Calculated properties

Compound  Space group  Method  Result
Y2Ru3Ga5  Ibam  r²SCAN  yttrium 4d occupation number per atom 2.0; centre of gravity of the occupied Y 4d states with respect to the Fermi energy -2.36 eV; ruthenium 4d occupation number per atom 7.4; centre of gravity of the occupied Ru 4d states with respect to the Fermi energy -2.05 eV; gallium 4s occupation number per atom 1.1; centre of gravity of the occupied Ga 4s states with respect to the Fermi energy -6.51 eV
BiP$_3$O$_9$  C222$_1$  r²SCAN shifted to the HSE06 gap+SOC  n (E ∥ a, λ = 589 nm) 1.76; RI at 589 nm (along b) 1.76; refractive index at 589 nm for light polarized along c 1.75